Calculated properties

DFT-r2SCAN predicts that the bound O–vacancy pair, with the vacancy on the C site, in titanium silicon carbide (space group P63/mmc, no. 194) (remark: not checked against measurements; the lowest interstitial has a host atom off its site, which may take a high barrier to reach) has a log10 of the vacancies per host atom needed to trap half of the O (100 °C) of -46.2, a log10 of the vacancies per host atom needed to trap half of the O (400 °C) of -25.6 and a log10 of the vacancies per host atom needed to trap half of the O (800 °C) of -16.0.